bare cubic TaN(100), distorted, reaction Ru(EtCp)(NC4H4) → Ru(EtCp)* + NC4H4* (Ru(EtCp)(NC4H4) = (ethylcyclopentadienyl)(pyrrolyl)ruthenium), 1.54 nm² cell, gas at 10 Pa; transition-state theory on r2SCAN+rVV10 (remark: this method missed its lab check on sticking probabilities; a higher saddle may lie on the way; a structure isn't fully relaxed; the adsorbed molecule has a nearly broken bond; the ideal slab's distortion is peculiar to this cell); Arrhenius activation energy of the reaction from the adsorbed state at 250 °C: 0.32 eV; log10 of the first-order pre-exponential factor for reaction of the adsorbed species in s⁻¹ at 250 °C: 12.9; log10 of the rate constant from the adsorbed state in s⁻¹ at 250 °C: 9.8; log10 of the site-normalised forward rate (s⁻¹) at 250 °C, reverse step neglected: 4.2
amorphous Al2O3 surface with an OH density of 7.2 nm⁻², reaction O-H* + GaCl3 → O-GaCl2* + HCl at a full inhibitor layer of aniline (bound by aniline + OH* → C6H6N* + H2O; 4.5 per nm²), 1.11 nm² cell, gas at 10 Pa; transition-state theory on HSE06-D3(BJ)//r2SCAN+rVV10 (remark: not checked against measurements; from a constrained structure, not a true saddle; one patch of a glass that a learned potential made; the slab has a lower form; the top may be a constrained point on the way into the layer; with estimated vibrations); Arrhenius activation energy of the reaction from the adsorbed state at 250 °C: 1.56 eV; log10 of the rate constant from the adsorbed state in s⁻¹ at 250 °C: -1.9; log10 of the rate constant of the reverse reaction in s⁻¹ at 250 °C: 1.1; lg of the reactive collision probability at the surface at 250 °C: -15.6
wz-CoO(0001) with 5.7 bridging OH nm⁻², as a model of the native oxide on cobalt, reaction C4H9S* → C4H8 + SH* at a full inhibitor layer of butanethiol (bound by BuSH + OH* → C4H9S* + H2O; 5.7 per nm²), 1.40 nm² cell; HSE06-D3(BJ)//r2SCAN+rVV10 (remark: r2SCAN+rVV10 missed its lab check on layers' densities and losses; a structure isn't fully relaxed); reaction energy to the adsorbed products: 1.00 eV; reaction energy to the separated products: 1.21 eV; desorption energy E_des of the gas-phase product: 0.21 eV
m-HfO2(-111) with surface hydroxyls present as bridging OH (2.3 nm⁻²) and terminal OH (2.3 nm⁻²), reaction Ru(EtCp)2 → Ru(EtCp)* + EtCp* (Ru(EtCp)2 = bis(ethylcyclopentadienyl)ruthenium), 1.31 nm² cell; HSE06-D3(BJ)//r2SCAN+rVV10 (remark: not checked against measurements); ΔE, separated reactants → adsorbed products, annealed surface: 0.52 eV